Calculated properties

We ran r²SCAN+rVV10 on a T-phase (P42/nmc) ZrO2 (101) film with 2 layers of metal ions and vacuum on both sides (indexed on a 3.6 × 3.6 × 5.2 Å cell, with 4 H2O taken up on each face per 45 Å² cell) (remark: not checked against measurements) and found that its mean cation–anion bond length in cation layer 1 (numbered from the surface, average of the two faces) is 2.125 angstrom.

When an isolated slab with 6 metal-atom layers built from bulk ferroelectric Pca21 Hf0.5Zr0.5O2 in the (100) orientation (polar axis c, Hf and Zr in alternate planes, with 1 × (O added as a peroxide) on each face per 26 Å² cell) is calculated with r²SCAN+rVV10 (remark: not checked against measurements), the mean nearest-neighbor cation–anion distance in cation layer 1 from the polarization's positive face is 2.105 angstrom, the mean nearest-neighbor cation–anion distance in cation layer 2 from the polarization's positive face is 2.122 angstrom, the mean nearest-neighbor cation–anion distance in cation layer 3 from the polarization's positive face is 2.129 angstrom, the mean nearest-neighbor cation–anion distance in cation layer 4 from the polarization's positive face is 2.130 angstrom, the mean nearest-neighbor cation–anion distance in cation layer 5 from the polarization's positive face is 2.124 angstrom and the mean nearest-neighbor cation–anion distance in cation layer 6 from the polarization's positive face is 2.100 angstrom.

When a rhombohedral HfO2 (111) slab model (space group R3, No. 146, 2 cation layers, no substrate) (indexed on a 5.1 × 5.1 × 5.1 Å cell, bare, faces named by its polarization as cut) is calculated with r²SCAN+rVV10 (remark: not checked against measurements; the film left that phase as it relaxed, and what it became depends on the search), the mean nearest-neighbor cation–anion distance in cation layer 1 from the polarization's positive face is 2.174 angstrom and the mean nearest-neighbor cation–anion distance in cation layer 2 from the polarization's positive face is 2.174 angstrom.